PET-MAD-S 1.6 (machine-learned potential) predicts that GeSi3 (P-4m2, no. 115) (at 2 GPa) has a mean lattice thermal conductivity at 300 K of 90.23 W/(m K), a lattice thermal conductivity across the c axis at 300 K of 96.13 W/(m K), a lattice thermal conductivity along the c axis at 300 K of 78.45 W/(m K) and a mean lattice thermal conductivity at 300 K with a single isotope of each element of 100.8 W/(m K). When Si0.75Ge0.25 (alloy, amorphous) is measured, the thermal conductivity is 0.76 W/(m K) (film, differential 3-omega), the thermal conductivity is 0.76 W/(m K) (298 K, cross-plane, sputtered film) and the thermal conductivity is 0.76 W/(m K) (298 K, sputtered film, out-of-plane).